Relaxed structures from a DFT study of an adlayer of CH3O on Al/Ru-terminated RuAl(110)

They can include metastable forms and reference structures, such as a clean host or a free molecule. Learned potentials proposed many of the starting structures, and made any amorphous part.

A slab (Al32C6H18O6Ru32), relaxed in rev-vdW-DF2 with the first 32 atoms held:
94
Lattice="10.3674 0 0 -3.4558 9.7744 0 0 0 25" pbc="T T F"
Ru 0.864 1.222 6
Al 3.456 1.222 6
Ru 6.048 1.222 6
Al 8.639 1.222 6
Al 0 3.665 6
Ru 2.592 3.665 6
Al 5.184 3.665 6
Ru 7.776 3.665 6
Ru -0.864 6.109 6
Al 1.728 6.109 6
Ru 4.32 6.109 6
Al 6.912 6.109 6
Al -1.728 8.553 6
Ru 0.864 8.553 6
Al 3.456 8.553 6
Ru 6.048 8.553 6
Al 0 0 8.116
Ru 2.592 0 8.116
Al 5.184 0 8.116
Ru 7.776 0 8.116
Ru -0.864 2.444 8.116
Al 1.728 2.444 8.116
Ru 4.32 2.444 8.116
Al 6.912 2.444 8.116
Al -1.728 4.887 8.116
Ru 0.864 4.887 8.116
Al 3.456 4.887 8.116
Ru 6.048 4.887 8.116
Ru -2.592 7.331 8.116
Al 0 7.331 8.116
Ru 2.592 7.331 8.116
Al 5.184 7.331 8.116
Ru 0.866 1.229 10.213
Al 3.455 1.223 10.175
Al 8.648 1.22 10.172
Al 0 3.665 10.175
Ru 2.589 3.659 10.213
Al 5.174 3.668 10.172
Al 1.721 6.104 10.172
Al 6.91 6.105 10.172
Al -1.722 8.558 10.172
Al 3.457 8.558 10.172
Ru 6.052 1.224 10.284
Ru 7.77 3.664 10.283
Ru -0.862 6.107 10.291
Ru 4.311 6.117 10.267
Ru 6.055 8.545 10.268
Ru 0.861 8.555 10.29
Ru 7.769 0.015 12.223
Ru 2.533 0.051 12.24
Ru 0.922 4.837 12.242
Ru 6.054 4.871 12.221
Ru -2.591 7.332 12.225
Ru 2.591 7.33 12.223
Al -0.001 0.007 12.341
Ru -0.797 2.395 12.252
Al 1.728 2.444 12.338
Ru 4.252 2.493 12.252
Al 3.457 4.88 12.341
Al 5.159 0.021 12.419
Al 6.912 2.443 12.422
Al -1.704 4.866 12.419
Al 0 7.331 12.418
Al 5.184 7.33 12.398
O 6.285 1.067 13.714
O 7.532 3.823 13.715
O -0.661 5.955 13.711
O 4.15 6.227 13.658
O 6.21 8.437 13.657
O 0.652 8.713 13.711
C 6.687 0.814 15.069
C 7.117 4.081 15.066
C -0.354 5.711 15.095
C 3.872 6.241 15.066
C 6.476 8.427 15.068
C 0.334 8.967 15.091
H 7.712 1.189 15.221
H 6.091 3.707 15.21
H 7.129 5.167 15.248
H 3.79 0.279 15.268
H -0.356 4.625 15.28
H 3.013 5.581 15.269
H 0.648 6.106 15.319
H -0.67 8.573 15.309
H -3.035 9.087 15.277
H 3.217 9.503 15.257
H 3.626 7.266 15.386
H 6.717 7.403 15.394
H 4.749 5.881 15.625
H 5.594 8.791 15.618
H -1.099 6.205 15.742
H 1.073 8.477 15.747
H 5.995 1.317 15.764
H 7.803 3.581 15.769

A slab (Al32C6H18O6Ru32), relaxed in rev-vdW-DF2 with the first 32 atoms held:
94
Lattice="10.3674 0 0 -3.4558 9.7744 0 0 0 25" pbc="T T F"
Ru 0.864 1.222 6
Al 3.456 1.222 6
Ru 6.048 1.222 6
Al 8.639 1.222 6
Al 0 3.665 6
Ru 2.592 3.665 6
Al 5.184 3.665 6
Ru 7.776 3.665 6
Ru -0.864 6.109 6
Al 1.728 6.109 6
Ru 4.32 6.109 6
Al 6.912 6.109 6
Al -1.728 8.553 6
Ru 0.864 8.553 6
Al 3.456 8.553 6
Ru 6.048 8.553 6
Al 0 0 8.116
Ru 2.592 0 8.116
Al 5.184 0 8.116
Ru 7.776 0 8.116
Ru -0.864 2.444 8.116
Al 1.728 2.444 8.116
Ru 4.32 2.444 8.116
Al 6.912 2.444 8.116
Al -1.728 4.887 8.116
Ru 0.864 4.887 8.116
Al 3.456 4.887 8.116
Ru 6.048 4.887 8.116
Ru -2.592 7.331 8.116
Al 0 7.331 8.116
Ru 2.592 7.331 8.116
Al 5.184 7.331 8.116
Al 3.45 1.237 10.184
Ru 6.046 1.223 10.204
Al 8.636 1.224 10.171
Al -0.015 3.664 10.168
Ru 2.584 3.671 10.208
Al 5.168 3.666 10.184
Al 1.724 6.123 10.168
Al 6.902 6.095 10.167
Al -1.718 8.566 10.166
Al 3.453 8.555 10.171
Ru 0.859 1.227 10.282
Ru 7.765 3.666 10.284
Ru -0.865 6.11 10.285
Ru 4.314 6.112 10.282
Ru 6.061 8.543 10.274
Ru 0.86 8.562 10.284
Ru 7.704 0.051 12.241
Ru -0.856 2.424 12.232
Ru 0.953 4.824 12.214
Ru 6.061 4.878 12.24
Ru -2.588 7.329 12.2
Ru 2.613 7.33 12.232
Ru -0.851 9.764 12.24
Ru 4.333 2.435 12.276
Al 5.199 0.017 12.37
Al 1.779 2.442 12.369
Al 6.901 2.424 12.37
Al 3.475 4.84 12.368
Al -1.683 4.877 12.415
Al 0.024 7.292 12.415
Al 5.188 7.353 12.412
Al 6.892 9.763 12.412
O 0.712 1.321 13.659
O 7.58 3.792 13.664
O -0.685 5.982 13.722
O 4.175 6.219 13.659
O 6.294 8.379 13.706
O 0.68 8.694 13.663
C 0.555 1.578 15.066
C 7.264 3.797 15.066
C -0.417 5.792 15.119
C 3.881 6.281 15.065
C 6.66 8.12 15.069
C 0.57 8.989 15.066
H 4.128 0.302 15.213
H 6.274 3.338 15.212
H 0.725 2.65 15.253
H 2.926 5.765 15.253
H 6.645 7.035 15.252
H -2.689 8.497 15.252
H 9.9 1.308 15.376
H -0.448 4.718 15.354
H 7.244 4.833 15.439
H 0.587 6.175 15.354
H 3.797 7.335 15.376
H -0.413 8.662 15.439
H 1.291 0.991 15.637
H 8.023 3.219 15.617
H 4.68 5.782 15.636
H 1.369 8.466 15.616
H -1.167 6.325 15.729
H 5.95 8.623 15.747

A slab (Al32C6H18O6Ru32), relaxed in rev-vdW-DF2 with the first 32 atoms held:
94
Lattice="10.3674 0 0 -3.4558 9.7744 0 0 0 25" pbc="T T F"
Ru 0.864 1.222 6
Al 3.456 1.222 6
Ru 6.048 1.222 6
Al 8.639 1.222 6
Al 0 3.665 6
Ru 2.592 3.665 6
Al 5.184 3.665 6
Ru 7.776 3.665 6
Ru -0.864 6.109 6
Al 1.728 6.109 6
Ru 4.32 6.109 6
Al 6.912 6.109 6
Al -1.728 8.553 6
Ru 0.864 8.553 6
Al 3.456 8.553 6
Ru 6.048 8.553 6
Al 0 0 8.116
Ru 2.592 0 8.116
Al 5.184 0 8.116
Ru 7.776 0 8.116
Ru -0.864 2.444 8.116
Al 1.728 2.444 8.116
Ru 4.32 2.444 8.116
Al 6.912 2.444 8.116
Al -1.728 4.887 8.116
Ru 0.864 4.887 8.116
Al 3.456 4.887 8.116
Ru 6.048 4.887 8.116
Ru -2.592 7.331 8.116
Al 0 7.331 8.116
Ru 2.592 7.331 8.116
Al 5.184 7.331 8.116
Al 3.465 1.226 10.166
Ru 6.052 1.223 10.234
Al 8.651 1.215 10.166
Al 0 3.666 10.162
Al 5.184 3.666 10.175
Al 1.715 6.116 10.166
Ru 4.314 6.109 10.234
Al 6.901 6.104 10.166
Al -1.728 8.553 10.16
Al 3.456 8.553 10.164
Ru 0.875 1.218 10.306
Ru 2.587 3.674 10.271
Ru 7.781 3.656 10.271
Ru -0.876 6.114 10.305
Ru 0.865 8.553 10.275
Ru 6.047 8.552 10.275
Ru 2.587 0.001 12.216
Ru 7.683 0.074 12.217
Ru 4.411 2.372 12.242
Ru -0.866 2.462 12.218
Ru 0.866 4.869 12.22
Ru 5.957 4.959 12.244
Ru -2.587 7.329 12.214
Ru 2.685 7.256 12.215
Al 10.317 0.005 12.422
Al 1.769 2.444 12.414
Al 6.896 2.489 12.415
Al 3.472 4.841 12.414
Al 8.599 4.886 12.414
Al 0.051 7.325 12.42
Al 5.185 7.375 12.405
Al 1.727 9.73 12.404
O 1.062 1.097 13.677
O 8.011 3.507 13.703
O 2.356 3.825 13.703
O -1.062 6.234 13.677
O 0.999 8.446 13.725
O 5.909 8.662 13.726
C 1.392 0.912 15.063
C 8.203 3.184 15.088
C 2.166 4.149 15.088
C -1.395 6.423 15.062
C 1.256 8.468 15.138
C 5.651 8.643 15.139
H 2.407 1.296 15.249
H 8.071 2.098 15.222
H 2.295 5.236 15.221
H 7.955 6.043 15.245
H -1.366 7.496 15.301
H 4.712 8.097 15.323
H 2.201 9.002 15.321
H -2.089 9.613 15.303
H -1.147 3.469 15.399
H 1.15 3.861 15.401
H 1.345 7.437 15.513
H 5.549 9.674 15.511
H 0.665 1.447 15.696
H 2.913 3.615 15.696
H 7.459 3.721 15.698
H -0.673 5.885 15.697
H 6.473 8.135 15.67
H 0.44 8.986 15.666

A slab (Al32C6H18O6Ru32), relaxed in rev-vdW-DF2 with the first 32 atoms held:
94
Lattice="10.3674 0 0 -3.4558 9.7744 0 0 0 25" pbc="T T F"
Ru 0.864 1.222 6
Al 3.456 1.222 6
Ru 6.048 1.222 6
Al 8.639 1.222 6
Al 0 3.665 6
Ru 2.592 3.665 6
Al 5.184 3.665 6
Ru 7.776 3.665 6
Ru -0.864 6.109 6
Al 1.728 6.109 6
Ru 4.32 6.109 6
Al 6.912 6.109 6
Al -1.728 8.553 6
Ru 0.864 8.553 6
Al 3.456 8.553 6
Ru 6.048 8.553 6
Al 0 0 8.116
Ru 2.592 0 8.116
Al 5.184 0 8.116
Ru 7.776 0 8.116
Ru -0.864 2.444 8.116
Al 1.728 2.444 8.116
Ru 4.32 2.444 8.116
Al 6.912 2.444 8.116
Al -1.728 4.887 8.116
Ru 0.864 4.887 8.116
Al 3.456 4.887 8.116
Ru 6.048 4.887 8.116
Ru -2.592 7.331 8.116
Al 0 7.331 8.116
Ru 2.592 7.331 8.116
Al 5.184 7.331 8.116
Al 3.496 1.243 10.165
Al 8.68 1.242 10.165
Al -0.001 3.607 10.158
Al 5.183 3.607 10.158
Al 1.787 6.13 10.16
Al 6.971 6.13 10.16
Al -1.732 8.503 10.162
Al 3.451 8.503 10.162
Ru 0.899 1.195 10.311
Ru 6.083 1.195 10.31
Ru 2.581 3.673 10.272
Ru 7.765 3.673 10.273
Ru -0.812 6.075 10.258
Ru 4.372 6.075 10.258
Ru 0.846 8.564 10.278
Ru 6.029 8.564 10.278
Ru 2.553 0.034 12.184
Ru 7.737 0.033 12.184
Ru 0.7 4.989 12.171
Ru 5.884 4.989 12.171
Ru 4.294 2.454 12.262
Ru 9.477 2.454 12.261
Ru -2.519 7.301 12.258
Ru 2.665 7.301 12.258
Al 1.681 2.538 12.416
Al 6.864 2.538 12.416
Al 3.328 4.905 12.402
Al 8.512 4.904 12.403
Al -0.001 7.402 12.438
Al 5.182 7.401 12.438
Al 1.676 9.756 12.439
Al 6.859 9.756 12.439
O 0.769 1.295 13.67
O 5.949 1.297 13.67
O 2.798 3.539 13.717
O 7.981 3.537 13.717
O 1.148 8.347 13.747
O 6.333 8.346 13.748
C 0.664 1.358 15.102
C 5.84 1.361 15.102
C 3.095 3.626 15.119
C 8.281 3.617 15.118
C 1.256 8.011 15.14
C 6.442 8.01 15.14
H -1.132 4.152 15.248
H 4.048 4.165 15.248
H 1.074 6.931 15.258
H 6.259 6.93 15.258
H -0.294 0.92 15.417
H 4.88 0.925 15.414
H 0.701 2.408 15.426
H 5.877 2.411 15.425
H 3.183 2.618 15.548
H 8.366 2.607 15.543
H -2.911 8.242 15.497
H 2.27 8.245 15.498
H 1.495 0.797 15.559
H 6.669 0.798 15.562
H 2.292 4.182 15.63
H 7.481 4.174 15.634
H 0.506 8.574 15.722
H 5.694 8.573 15.724

A slab (Al32C8H24O8Ru32), relaxed in rev-vdW-DF2 with the first 32 atoms held:
104
Lattice="10.3674 0 0 -3.4558 9.7744 0 0 0 25" pbc="T T F"
Ru 0.864 1.222 6
Al 3.456 1.222 6
Ru 6.048 1.222 6
Al 8.639 1.222 6
Al 0 3.665 6
Ru 2.592 3.665 6
Al 5.184 3.665 6
Ru 7.776 3.665 6
Ru -0.864 6.109 6
Al 1.728 6.109 6
Ru 4.32 6.109 6
Al 6.912 6.109 6
Al -1.728 8.553 6
Ru 0.864 8.553 6
Al 3.456 8.553 6
Ru 6.048 8.553 6
Al 0 0 8.116
Ru 2.592 0 8.116
Al 5.184 0 8.116
Ru 7.776 0 8.116
Ru -0.864 2.444 8.116
Al 1.728 2.444 8.116
Ru 4.32 2.444 8.116
Al 6.912 2.444 8.116
Al -1.728 4.887 8.116
Ru 0.864 4.887 8.116
Al 3.456 4.887 8.116
Ru 6.048 4.887 8.116
Ru -2.592 7.331 8.116
Al 0 7.331 8.116
Ru 2.592 7.331 8.116
Al 5.184 7.331 8.116
Al 3.456 1.222 10.155
Al 8.639 1.222 10.155
Al 0 3.666 10.155
Al 5.183 3.666 10.155
Al 1.728 6.109 10.155
Al 6.911 6.109 10.155
Al -1.728 8.553 10.155
Al 3.456 8.553 10.155
Ru 0.867 1.219 10.287
Ru 6.044 1.225 10.287
Ru 2.588 3.668 10.287
Ru 7.779 3.663 10.287
Ru -0.868 6.112 10.287
Ru 4.323 6.107 10.287
Ru 0.867 8.55 10.287
Ru 6.044 8.555 10.287
Ru 2.588 0.003 12.207
Ru 4.324 2.441 12.207
Ru 9.499 2.447 12.207
Ru 0.868 4.885 12.207
Ru 6.043 4.89 12.207
Ru -2.588 7.328 12.207
Ru 2.588 7.334 12.207
Ru 4.324 9.772 12.207
Al 0 0 12.412
Al 5.184 0 12.412
Al 1.728 2.444 12.412
Al 6.912 2.444 12.412
Al -1.728 4.887 12.412
Al 3.456 4.887 12.412
Al 0 7.331 12.412
Al 5.184 7.331 12.412
O 1.053 1.088 13.717
O 5.858 1.356 13.717
O 7.965 3.532 13.717
O 2.403 3.8 13.717
O 4.509 5.975 13.717
O -1.053 6.243 13.717
O 1.054 8.419 13.717
O 5.859 8.687 13.717
C 1.395 0.847 15.086
C 5.517 1.598 15.087
C 8.306 3.291 15.087
C 2.061 4.042 15.087
C 4.85 5.735 15.087
C -1.394 6.485 15.087
C 1.395 8.178 15.087
C 5.518 8.928 15.087
H 8.995 0.236 15.286
H 2.409 1.227 15.285
H 4.503 1.218 15.286
H 8.287 2.208 15.285
H 5.536 2.681 15.285
H -1.047 3.67 15.286
H 1.047 3.663 15.285
H 4.83 4.652 15.286
H 2.08 5.124 15.285
H 5.864 6.114 15.285
H 7.96 6.105 15.286
H 1.377 7.096 15.285
H -1.375 7.567 15.286
H 2.408 8.559 15.286
H 4.503 8.55 15.286
H -2.079 9.539 15.285
H 6.234 1.092 15.755
H 0.678 1.354 15.755
H 2.778 3.535 15.755
H 7.589 3.797 15.755
H -0.676 5.978 15.755
H 4.133 6.243 15.754
H 6.234 8.419 15.755
H 0.677 8.684 15.755

A slab (Al32C8H24O8Ru32), relaxed in rev-vdW-DF2 with the first 32 atoms held:
104
Lattice="10.3674 0 0 -3.4558 9.7744 0 0 0 25" pbc="T T F"
Ru 0.864 1.222 6
Al 3.456 1.222 6
Ru 6.048 1.222 6
Al 8.639 1.222 6
Al 0 3.665 6
Ru 2.592 3.665 6
Al 5.184 3.665 6
Ru 7.776 3.665 6
Ru -0.864 6.109 6
Al 1.728 6.109 6
Ru 4.32 6.109 6
Al 6.912 6.109 6
Al -1.728 8.553 6
Ru 0.864 8.553 6
Al 3.456 8.553 6
Ru 6.048 8.553 6
Al 0 0 8.116
Ru 2.592 0 8.116
Al 5.184 0 8.116
Ru 7.776 0 8.116
Ru -0.864 2.444 8.116
Al 1.728 2.444 8.116
Ru 4.32 2.444 8.116
Al 6.912 2.444 8.116
Al -1.728 4.887 8.116
Ru 0.864 4.887 8.116
Al 3.456 4.887 8.116
Ru 6.048 4.887 8.116
Ru -2.592 7.331 8.116
Al 0 7.331 8.116
Ru 2.592 7.331 8.116
Al 5.184 7.331 8.116
Al 1.717 6.076 10.143
Al 6.901 6.076 10.143
Al -1.709 8.582 10.147
Al 3.475 8.582 10.147
Al 3.438 1.196 10.158
Al 8.621 1.196 10.158
Al 0.026 3.683 10.154
Al 5.21 3.683 10.154
Ru 0.841 1.234 10.298
Ru 6.025 1.234 10.298
Ru 2.62 3.651 10.298
Ru 7.804 3.651 10.298
Ru -0.878 6.124 10.291
Ru 4.306 6.124 10.291
Ru 0.881 8.534 10.293
Ru 6.064 8.534 10.292
Ru 4.316 2.449 12.187
Ru 9.5 2.449 12.187
Ru 0.873 4.901 12.219
Ru 6.057 4.902 12.22
Ru 2.587 7.331 12.167
Ru 7.771 7.332 12.167
Ru -0.88 9.766 12.23
Ru 4.303 9.766 12.231
Al 5.162 -0.001 12.419
Al 10.346 0 12.419
Al 1.721 2.449 12.417
Al 6.905 2.449 12.417
Al -1.72 4.902 12.427
Al 3.464 4.901 12.427
Al -0.01 7.334 12.433
Al 5.174 7.335 12.432
O 0.938 1.14 13.715
O 6.121 1.14 13.714
O 2.601 3.692 13.723
O 7.785 3.692 13.722
O -0.585 5.958 13.741
O 4.6 5.958 13.74
O 0.633 8.674 13.736
O 5.816 8.675 13.735
C 0.997 0.998 15.139
C 6.18 0.999 15.139
C -0.091 5.737 15.067
C 5.092 5.74 15.068
C 0.228 8.83 15.101
C 5.411 8.833 15.1
C 2.602 3.796 15.152
C 7.785 3.796 15.152
H 0.922 6.161 15.15
H 6.105 6.164 15.151
H -0.777 8.4 15.231
H 4.406 8.403 15.231
H -0.043 4.658 15.265
H 5.141 4.661 15.267
H 3.65 0.123 15.355
H 8.833 0.126 15.354
H 2.747 4.844 15.446
H 7.929 4.844 15.446
H -2.587 9.717 15.41
H 2.595 9.717 15.41
H 1.972 1.335 15.51
H 7.154 1.336 15.511
H 0.2 1.599 15.609
H 5.382 1.6 15.608
H 3.416 3.181 15.573
H 8.598 3.182 15.574
H 1.643 3.453 15.557
H 6.825 3.454 15.556
H -0.755 6.216 15.808
H 4.428 6.22 15.807
H 0.938 8.318 15.772
H 6.121 8.32 15.771

A slab (Al32C8H24O8Ru32), relaxed in rev-vdW-DF2 with the first 32 atoms held:
104
Lattice="10.3674 0 0 -3.4558 9.7744 0 0 0 25" pbc="T T F"
Ru 0.864 1.222 6
Al 3.456 1.222 6
Ru 6.048 1.222 6
Al 8.639 1.222 6
Al 0 3.665 6
Ru 2.592 3.665 6
Al 5.184 3.665 6
Ru 7.776 3.665 6
Ru -0.864 6.109 6
Al 1.728 6.109 6
Ru 4.32 6.109 6
Al 6.912 6.109 6
Al -1.728 8.553 6
Ru 0.864 8.553 6
Al 3.456 8.553 6
Ru 6.048 8.553 6
Al 0 0 8.116
Ru 2.592 0 8.116
Al 5.184 0 8.116
Ru 7.776 0 8.116
Ru -0.864 2.444 8.116
Al 1.728 2.444 8.116
Ru 4.32 2.444 8.116
Al 6.912 2.444 8.116
Al -1.728 4.887 8.116
Ru 0.864 4.887 8.116
Al 3.456 4.887 8.116
Ru 6.048 4.887 8.116
Ru -2.592 7.331 8.116
Al 0 7.331 8.116
Ru 2.592 7.331 8.116
Al 5.184 7.331 8.116
Al 8.639 1.245 10.134
Al 3.443 1.255 10.142
Al -1.76 8.546 10.138
Al 0 3.674 10.157
Al 5.186 3.664 10.153
Al 1.725 6.126 10.175
Al 6.909 6.115 10.158
Al 3.432 8.527 10.164
Ru 0.859 1.226 10.281
Ru 6.037 1.196 10.347
Ru 2.584 3.669 10.298
Ru 7.78 3.666 10.286
Ru -0.865 6.109 10.26
Ru 4.315 6.106 10.278
Ru 0.859 8.587 10.286
Ru 6.028 8.566 10.293
Ru 7.827 0.023 12.145
Ru -0.837 2.433 12.202
Ru 4.343 2.437 12.206
Ru 0.887 4.848 12.218
Ru 6.045 4.896 12.204
Ru -2.58 7.322 12.209
Ru -0.742 9.678 12.16
Ru 2.57 7.37 12.277
Al 1.776 2.363 12.425
Al 6.949 2.471 12.422
Al -1.709 4.877 12.392
Al 3.461 4.907 12.405
Al 0.009 7.26 12.354
Al 5.189 7.328 12.404
Al -3.371 9.76 12.432
Al 1.766 9.759 12.678
O 5.881 1.523 13.731
O 8.009 3.541 13.711
O 2.41 3.788 13.686
O 4.56 5.95 13.706
O -1.104 6.217 13.698
O 5.83 8.698 13.682
O 0.989 1.124 13.767
O 2.2 8.604 14.128
H 0.315 8.501 15.017
C 5.405 8.956 15.035
C 1.302 0.877 15.143
C 5.594 1.702 15.121
C 8.391 3.288 15.069
C 2.085 4.039 15.06
C 4.858 5.755 15.093
C -1.475 6.444 15.062
H 4.351 8.659 15.142
H 8.952 0.258 15.24
H -0.965 3.682 15.243
H 2.097 5.124 15.246
H -1.559 7.526 15.244
C 1.372 8.227 15.208
H 2.335 1.2 15.35
H 4.573 1.344 15.329
H 8.392 2.204 15.254
H 1.078 3.653 15.276
H 4.825 4.682 15.331
H 7.917 5.974 15.259
H 5.867 6.137 15.309
H 5.659 2.77 15.378
H 1.42 7.138 15.38
H -2.229 9.573 15.35
H 6.311 1.126 15.728
H 2.816 3.54 15.719
H -0.716 6.018 15.739
H 4.122 6.295 15.713
H 6.041 8.397 15.742
H 0.608 1.422 15.805
H 7.685 3.775 15.762
H 1.699 8.741 16.134

A slab (Al32C9H27O9Ru32), relaxed in rev-vdW-DF2 with the first 32 atoms held:
109
Lattice="10.3674 0 0 -3.4558 9.7744 0 0 0 25" pbc="T T F"
Ru 0.864 1.222 6
Al 3.456 1.222 6
Ru 6.048 1.222 6
Al 8.639 1.222 6
Al 0 3.665 6
Ru 2.592 3.665 6
Al 5.184 3.665 6
Ru 7.776 3.665 6
Ru -0.864 6.109 6
Al 1.728 6.109 6
Ru 4.32 6.109 6
Al 6.912 6.109 6
Al -1.728 8.553 6
Ru 0.864 8.553 6
Al 3.456 8.553 6
Ru 6.048 8.553 6
Al 0 0 8.116
Ru 2.592 0 8.116
Al 5.184 0 8.116
Ru 7.776 0 8.116
Ru -0.864 2.444 8.116
Al 1.728 2.444 8.116
Ru 4.32 2.444 8.116
Al 6.912 2.444 8.116
Al -1.728 4.887 8.116
Ru 0.864 4.887 8.116
Al 3.456 4.887 8.116
Ru 6.048 4.887 8.116
Ru -2.592 7.331 8.116
Al 0 7.331 8.116
Ru 2.592 7.331 8.116
Al 5.184 7.331 8.116
Al 8.625 1.178 10.131
Al 0.028 3.717 10.14
Al 3.461 8.567 10.129
Al 3.43 1.196 10.159
Al 5.219 3.699 10.151
Al 1.694 6.111 10.162
Al 6.883 6.076 10.189
Al -1.74 8.569 10.176
Ru 0.842 1.245 10.336
Ru 6.035 1.24 10.288
Ru 2.615 3.648 10.32
Ru 7.81 3.645 10.27
Ru -0.883 6.121 10.257
Ru 4.288 6.104 10.296
Ru 6.046 8.518 10.309
Ru 0.866 8.57 10.28
Ru -0.824 2.411 12.118
Ru 4.361 2.487 12.174
Ru 0.87 4.841 12.25
Ru 7.775 7.286 12.216
Ru 2.565 7.421 12.158
Ru -0.852 9.767 12.247
Ru 4.317 9.762 12.197
Ru 6.044 4.799 12.303
Al 0.009 7.31 12.298
Al 5.177 0.074 12.41
Al 7.004 2.418 12.418
Al -1.706 4.886 12.356
Al 5.196 7.27 12.447
Al 6.909 9.7 12.436
Al 3.394 5.061 12.467
Al 1.793 2.415 12.565
O 0.958 0.999 13.727
O 7.686 3.883 13.706
O 4.385 4.035 13.667
O -0.924 6.369 13.702
O 6.577 1.173 13.803
O 3.841 6.574 13.78
O 6.161 8.327 13.766
O 0.761 9.076 13.838
O 1.695 3.697 13.966
H -0.122 3.204 14.854
C 7.259 0.959 15.037
H 8.262 1.42 15.003
C 0.789 3.801 15.046
C 3.188 6.834 15.018
C 1.077 0.832 15.143
H 4.195 0.966 15.089
C 4.384 3.819 15.07
C 7.583 4.153 15.109
H 2.249 6.26 15.059
C -0.843 6.837 15.053
H -1.262 7.85 15.097
H 2.946 7.903 15.105
C 6.182 7.918 15.141
C 0.777 9.64 15.147
H 0.492 4.847 15.189
H 5.865 6.867 15.205
H 3.924 9.654 15.211
H 4.97 2.915 15.296
H 7.209 5.176 15.255
H 3.353 3.68 15.421
H 0.21 6.891 15.37
H -2.114 9.569 15.369
H 1.869 1.485 15.528
H 0.121 1.076 15.635
H 6.89 3.451 15.581
H 8.569 4.046 15.584
H 4.839 4.681 15.583
H 7.189 8 15.561
H -1.398 6.184 15.737
H 5.499 8.542 15.738
H -0.08 9.291 15.737
H 1.692 9.341 15.682
H 6.683 1.384 15.88
H 3.827 6.539 15.87
H 1.26 3.452 15.986

A slab (Al32C9H27O9Ru32), relaxed in rev-vdW-DF2 with the first 32 atoms held:
109
Lattice="10.3674 0 0 -3.4558 9.7744 0 0 0 25" pbc="T T F"
Ru 0.864 1.222 6
Al 3.456 1.222 6
Ru 6.048 1.222 6
Al 8.639 1.222 6
Al 0 3.665 6
Ru 2.592 3.665 6
Al 5.184 3.665 6
Ru 7.776 3.665 6
Ru -0.864 6.109 6
Al 1.728 6.109 6
Ru 4.32 6.109 6
Al 6.912 6.109 6
Al -1.728 8.553 6
Ru 0.864 8.553 6
Al 3.456 8.553 6
Ru 6.048 8.553 6
Al 0 0 8.116
Ru 2.592 0 8.116
Al 5.184 0 8.116
Ru 7.776 0 8.116
Ru -0.864 2.444 8.116
Al 1.728 2.444 8.116
Ru 4.32 2.444 8.116
Al 6.912 2.444 8.116
Al -1.728 4.887 8.116
Ru 0.864 4.887 8.116
Al 3.456 4.887 8.116
Ru 6.048 4.887 8.116
Ru -2.592 7.331 8.116
Al 0 7.331 8.116
Ru 2.592 7.331 8.116
Al 5.184 7.331 8.116
Al 8.652 1.296 10.133
Al 3.392 8.517 10.134
Al 3.462 1.249 10.198
Al -0.012 3.646 10.167
Ru 2.595 3.662 10.225
Al 5.161 3.653 10.202
Al 1.741 6.126 10.165
Al 6.902 6.096 10.18
Al -1.719 8.564 10.182
Ru 0.858 1.193 10.276
Ru 6.047 1.223 10.263
Ru 7.765 3.681 10.268
Ru -0.857 6.104 10.263
Ru 4.344 6.124 10.271
Ru 0.846 8.557 10.27
Ru 6.011 8.58 10.38
Ru 4.395 9.727 12.07
Al 1.643 2.543 12.23
Ru 0.845 4.903 12.202
Al 3.336 4.935 12.224
Ru -2.565 7.303 12.191
Ru 2.654 0.035 12.253
Ru 9.489 2.405 12.285
Ru 6.04 4.824 12.259
Ru 2.618 7.356 12.282
Ru 4.341 2.431 12.439
Al 6.947 2.375 12.372
Al 8.619 4.866 12.371
Al 0.003 7.365 12.377
Al 1.811 9.769 12.375
Al 5.246 7.238 12.554
Al -3.335 9.729 12.575
O 2.572 1.801 13.659
O 7.625 3.839 13.72
O 4.336 4.312 13.661
O -0.588 5.939 13.697
O 0.671 8.662 13.712
O 5.954 1.309 13.762
O 6.422 8.264 13.775
O -0.035 1.224 13.932
O 4.005 6.97 13.935
H 4.045 8.801 14.912
H 8.638 0.643 14.983
C -0.071 5.599 14.995
C 9.551 1.252 15.097
C 2.297 1.92 15.054
C 7.45 4.251 15.085
H -0.082 4.504 15.115
C 4.092 4.518 15.052
H 0.971 5.947 15.073
C 3.725 7.755 15.066
C 6.776 7.869 15.101
C 0.259 8.766 15.082
C 6.041 1.311 15.193
H 1.667 2.805 15.245
H 3.029 4.757 15.222
H 7.587 5.337 15.151
H -2.496 7.822 15.202
H -0.805 8.5 15.159
H 9.257 2.288 15.326
H 6.362 6.872 15.304
H 2.644 7.746 15.271
H 3.846 0.014 15.441
H 1.773 1.025 15.404
H 6.447 3.991 15.434
H 4.704 5.35 15.415
H 6.976 1.783 15.513
H 6.017 0.284 15.577
H 5.201 1.869 15.631
H 3.235 2.023 15.615
H 4.35 3.614 15.619
H 8.191 3.76 15.737
H 0.844 8.086 15.719
H -0.681 6.066 15.789
H 6.373 8.579 15.838
H -0.24 0.873 15.964
H 4.24 7.354 15.961
